When a (10-10)-oriented surface of ZrNi3Zn2 [P-3m1] (3.6 Å film) is calculated with AM05 (remark: doubtful: it includes the strain energy of another functional's geometry), the specific surface energy is 2.4 J m⁻².
When a (010)-oriented surface of TiBi2 [Fddd] (7.6 Å film) is calculated with HISS (remark: doubtful: it includes the strain energy of another functional's geometry), the specific surface energy is 0.8 J m⁻².
We ran r²SCAN on the (100) surface of HfNb2Ga2 [P4/mbm] (17.5 Å film) and found that its specific surface energy is 2.6 J m⁻².
We ran DFT-LDA on a (110)-oriented surface of Ca2AuGa [Fm-3m] (10.2 Å film) (remark: doubtful: it includes the strain energy of another functional's geometry) and found that its specific surface energy is 0.8 J m⁻².
We ran GGA-PBEsol on a (010)-oriented surface of PbCd2ZnSe4 [Cm] (8.5 Å film) and found that its specific surface energy is 0.2 J m⁻².
We ran HSE on a (001)-oriented surface of FeCoNi [Pnma] (7.4 Å film) (remark: doubtful: it includes the strain energy of another functional's geometry) and found that its specific surface energy is 1.5 J m⁻².
We ran HSE on a (100)-oriented surface of InAlAsSb [Pmn2_1] (6.5 Å film) and found that its specific surface energy is 0.5 J m⁻².
We ran r²SCAN+rVV10 on a (100)-oriented surface of PbTe3 [P4/nmm] (6.7 Å film) (remark: doubtful: it includes the strain energy of another functional's geometry) and found that its specific surface energy is 0.4 J m⁻².
When a (11-20)-oriented surface of CoCu2Al4 [R-3m] (6.9 Å film) is calculated with GGA-PBEsol, the specific surface energy is 1.5 J m⁻².
We ran HISS on a (010)-oriented surface of Sr2FeNbO6 [P2_1/c] (8.3 Å film) (remark: not the ground state; doubtful: it includes the strain energy of another functional's geometry) and found that its specific surface energy is 1.3 J m⁻².
When a (110)-oriented surface of Cu8Si [I4/mmm] (16.0 Å film) is calculated with r²SCAN, the specific surface energy is 1.8 J m⁻².
When a (11-20)-oriented surface of YHfN2 [R-3m] (6.5 Å film) is calculated with HSE (remark: doubtful: it includes the strain energy of another functional's geometry), the specific surface energy is 2.6 J m⁻².